We ran r²SCAN on LaCdPb (P-62m) and found that its density is 8.61 g/cm3, its E_compound − E_competing phases is 45 meV/atom, its E_coh per atom is 3.15 eV/atom and its density of states at the Fermi level is 0.73 per eV per atom.
When Ca2CrSbO6 (P-31c) is calculated with r2SCAN+U, the mean atomic volume is 13 Å3/atom.